Formula	Symmetry	Theory	Result
Sc4IrZn	F-43m	r2SCAN	absorption cross section per particle volume (C_abs/V) for a small sphere immersed in water, 400 to 700 nm 17 μm²/μm³; absorption cross section per particle volume (C_abs/V) for a small sphere immersed in water, 700 to 1350 nm 5.5 μm²/μm³
Be2CuPd3	P4/mmm, #123	r2SCAN	ε_2^inter(0.5 eV) 25; ε_2^inter(0.75 eV) 26; ε_2^inter(1 eV) 24; ε_2^inter(1.25 eV) 21; ε_2^inter(1.5 eV) 21; ε_2^inter(2 eV) 16
C5Hf8N3	R-3m, #166	r2SCAN	plasma frequency ω_p 6.14 eV; root-mean-square Fermi velocity 9.84 ×10⁵ m/s; ρλ 13.0 ×10⁻¹⁶ Ω m²; lowest plasma frequency ω_p 6.07 eV; Drude plasma energy (maximum over directions) 6.17 eV; ρ_0λ along the best axis 12.9 ×10⁻¹⁶ Ω m²
Br5LiPbRb2	Cmc2_1, #36	r²SCAN+SOC	VB spin splitting 19 meV; conduction-band spin splitting 6 meV; coefficient α of the linear-in-k spin splitting in the conduction band 0.12 eV Å
CsF5S	P2_1/m, #11	r2SCAN	m_h* along b 9.9 m₀; hole mass 3° off the c-axis 15 m₀; hole effective mass at 3° from the a* axis 30 m₀
AgPS3	P4_2/mnm, #136	r²SCAN+rVV10	∂E_g/∂p -144 meV/GPa; calculated band gap volume deformation potential 1.98 eV; calculated hydrostatic deformation potential of the lowest direct gap (dE/d ln V) 0.89 eV; bulk modulus under hydrostatic loading 13.7 GPa
dinickel germanide	P6_3/mmc, #194	HSE06	calculated E_gap 0.00 eV
C22H34N2Ni2O20	P-1	r²SCAN+rVV10	enthalpy of formation -0.68 eV/atom